Calculated properties

Compound  Space group  Theory  Calculated band gap [eV]
In₂SiF₆  #225  HSE  4.58